DFT results

| formula | space group | case | functional | result |
|---|---|---|---|---|
| MgPb7S8 | P2/m | - | PET-OMAD-S (machine-learned potential) | bulk modulus 54 GPa |
| spinel Sc2ZnS4 | - | - | MACE-MPA-0 (machine-learned potential) | formation energy -1.6 eV/atom |
| B20 CoGe | #198 | point defect V_Ge^×, Ge-rich limit, 32-atom supercell | PET-OMat-S (machine-learned potential) | formation energy 1.4 eV |
| (010)-oriented SnGe4Se2Te3 surface | #8 | d_slab = 4.1 Å | DFT-PBEsol | surface energy 0.3 J/m2 |